DFT results

crystal & system & method & remark & adsorption energy per H2O relative to the bare film (negative if favorable) [eV] \\
\hline
substrate-free HfO2 film with a thickness of 8 cation layers, cut parallel to the (011) plane of the polar Pca21 crystal & bulk P along [001], H2O surface density of 3 per 37 Å² on each of the two faces & one-shot HSE06 on r²SCAN+rVV10 orbitals and geometries & the same calculation in r2SCAN+rVV10 missed its lab check; includes the effect of the field from its faces' net charge; rough, as the bare film leaves this phase & -0.955 \\